formula, space group, theory, remark, result
body-centered cubic Ru, -, BLYP, doubtful: the cell is unstable against strain in DFT, C11 32.59 GPa; C12 347.4 GPa; C44 139.5 GPa
KLiNb2O6, R3, WC, -, C11 158.4 GPa; C12 18.27 GPa; C13 35.48 GPa; C33 194.9 GPa; C44 -26.78 GPa
ZrLa2N2S2, P-6m2, PET-MAD-S 1.6 (machine-learned potential), -, C11 184.1 GPa; C12 100.8 GPa; C13 29.51 GPa; C33 297.5 GPa; C44 -47.31 GPa
BePbS2, R-3m, SevenNet-l3i5 (machine-learned potential), -, C11 42.83 GPa; C12 95.06 GPa; C13 45.09 GPa; C33 153.5 GPa; C44 30.44 GPa